Crystal & Case & Functional & Remark & Result \\
\hline
TiN (100), bare & reaction LaCp3 → C15H14La* + H* (by C-H scission, on the surface's metal atoms; LaCp3 = tris(cyclopentadienyl)lanthanum) at a full inhibitor layer of butanethiol (bound by BuSH → C4H9S* + ½ H2; 5.6 per nm²), simulation cell cross-section 1.78 nm² & rev-vdW-DF2//r2SCAN+rVV10 & not checked against measurements; from a constrained structure, not a true saddle; other bonds change too; the inhibitors move aside, over an unknown barrier; the reference layer relaxed to a lower form & transition-state energy (relative to the separated reactants) 6.37 eV; activation barrier (from the adsorbed state) 7.00 eV; shift of the transition-state energy by the inhibitor (inhibited less uninhibited surface, each at its best site) 6.17 eV \\
amorphous SiO2 with 4.1 OH per nm² & reaction [C4H12NSi]* + Mo(MeCp)(CO)2(NO) → [C4H12NSi]Mo(MeCp)(CO)(NO)* + CO (Mo(MeCp)(CO)2(NO) = dicarbonyl(methylcyclopentadienyl)(nitrosyl)molybdenum) at a full inhibitor layer of bis(dimethylamino)dimethylsilane (bound by SiMe2(NMe2)2 + H* → SiC4H12N* + C2H7N; 2.1 per nm²), 1.45 nm² cell & rev-vdW-DF2//r2SCAN+rVV10 & not checked against measurements; one patch of a glass that a learned potential made; the slab has a lower form & reaction energy (from the separated reactants to the adsorbed products) 0.68 eV; reaction energy (from the separated reactants to the separated products) 0.85 eV \\
W(110) (clean surface) & reaction Hf(NO3)4 → HfN4O12* (with its ring open) at a full inhibitor layer of acetic acid (bound by AcOH → C2H3O2* + ½ H2; 7.4 per nm²), at a gas pressure of 10 Pa, in a 1.48 nm² simulation cell & transition-state theory on rev-vdW-DF2//r2SCAN+rVV10 & not checked against measurements; from a constrained structure, not a true saddle; its electronic state is in doubt; other bonds change too; the inhibitors move aside, over an unknown barrier; the top may be a constrained point on the way into the layer; with estimated vibrations & log10 of the reverse rate constant in s⁻¹ (250 °C) -17.2; log10 of the reaction probability per collision (250 °C) -16.2 \\
Ru(0001) (clean surface) & reaction HfCl4 → HfCl4* (between the inhibitors) at a full inhibitor layer of (dimethylamino)dimethyl(octyl)silane (bound by SiMe2(nOct)(NMe2) → SiC12H28N* + ½ H2; 1.9 per nm²), less one molecule per cell,, at a gas pressure of 10 Pa, in a 1.57 nm² simulation cell & transition-state theory on optB88-vdW//r2SCAN+rVV10 & not checked against measurements; from a constrained structure, not a true saddle; the inhibitors move aside, over an unknown barrier; the reference layer relaxed to a lower form; the top may be a constrained point on the way into the layer; with estimated vibrations & log10 of the net rate per site in s⁻¹, ignoring competing reactions (150 °C) 4.2; log10 of the net rate per site in s⁻¹, ignoring competing reactions (250 °C) 4.1; log10 of the net rate per site in s⁻¹, ignoring competing reactions (350 °C) 4.0 \\
amorphous HfO$_2$ with 6.7 OH per 100 Å² of surface & reaction O-H* + Hf(NMe2)4 → O-Hf(NMe2)3* + HNMe2 (Hf(NMe2)4 = tetrakis(dimethylamido)hafnium) at a full inhibitor layer of benzoic acid (bound by PhCOOH + OH* → C7H5O2* + H2O; 5.0 per nm²), less one molecule per cell,, simulation cell cross-section 1.19 nm² & rev-vdW-DF2//r2SCAN+rVV10 & not checked against measurements; a surface atom is drawn up, over an unknown barrier; includes a rearrangement of the surface; one patch of a glass that a learned potential made; other bonds change too; the inhibitors move aside, over an unknown barrier & reaction energy (from the separated reactants to the separated products) 0.75 eV \\